First-principles data

| Crystal | Symmetry | Case | Theory | Electron work function [eV] |
|---|---|---|---|---|
| Mn$_4$Pd | I4/m, #87 | (310) surface plane | r²SCAN | 4.27 |
| AlAu$_5$Cu$_2$ | Pbam, #55 | (010) surface plane | r²SCAN | 4.67 |
| Y12Fe5Pb | Immm | (001) surface | LDA | 3.13 |
| NiPd2Cu | P4/mmm | (111) surface | GGA-PBEsol | 5.17 |